DFT results

Within r²SCAN, AlAuYb (Pnma) is found to have an electric field gradient Vzz at Au of 20.1 ×10²¹ V/m², a (Vxx − Vyy)/Vzz at the Au site of 0.54, an unsigned quadrupole coupling constant (QCC) of Au of 266 MHz and a highest-frequency Au NQR line of 139 MHz.

the GaSb/In0.4375Ga0.5625As0.125Sb0.875 heterojunction on GaSb(110) was studied in HSE06 with spin–orbit coupling, where its valence band offset ΔEv (positive if lower in the second layer) equals -0.076 eV and its computed band gap Eg of the second layer equals 0.306 eV.

Within DD-RSH-CAM, lithium incorporated on the magnesium sublattice in Mg6GeO8 (Fm-3m) (remark: further charges may be stable) is found to have a (0/1+) thermodynamic transition level above the valence band edge of 1.84 eV and a (0/1+) thermodynamic transition level below the conduction band edge of 6.43 eV.

AuNa2P (Cmcm) was studied in r²SCAN, where its electric field gradient Vzz at Au equals -53.6 ×10²¹ V/m² and its (Vxx − Vyy)/Vzz at the Au site equals 0.38.